{"compound": "CaGa2B2O7", "space_group": "R32", "system": "at 2 GPa", "method": "r2SCAN", "remark": "without LO-TO splitting", "highest-frequency Γ mode without LO–TO splitting [cm-1]": 1285}
{"compound": "Be2HgZnS4", "space_group": "R3m", "method": "PET-MAD-S 1.6+D3(BJ) (machine-learned potential)", "remark": "without LO-TO splitting", "highest-frequency Γ mode without LO–TO splitting [cm-1]": 651}
{"compound": "NiCo2GeSi2", "space_group": "P4mm", "method": "PBEsol", "density of electronic states g(E) within roughly 0.2 eV on either side of the Fermi level [states/eV per atom]": 0.670, "spin polarization P close to the Fermi level [%]": -9.49, "C11 [GPa]": 230.6, "C12 [GPa]": 215.9, "C13 [GPa]": 150.0, "C33 [GPa]": 231.1}
{"compound": "MoFe2ScN", "space_group": "P4/mmm", "method": "WC", "total magnetic moment per atom [μ_B/atom]": 0.00}
{"compound": "Pd4PtAg4", "space_group": "I4/mmm", "system": "under uniaxial strain of +2% in the [001] direction", "method": "PET-OMat-S (machine-learned potential)", "volume per atom [A^3/atom]": 16.4}
{"compound": "Ni5SiAs", "space_group": "P4/mmm", "system": "under uniaxial strain of -0.5% in the [001] direction", "method": "PBEsol", "remark": "without LO-TO splitting", "highest-frequency Γ mode without LO–TO splitting [cm-1]": 329}
{"compound": "Nb4VCrC2N4", "space_group": "Cm", "method": "PBEsol", "volume per atom [A^3/atom]": 10.0}
{"compound": "ScInGa2N4", "space_group": "P3m1", "method": "r2SCAN", "calculated minimum vertical band gap [eV]": 1.480}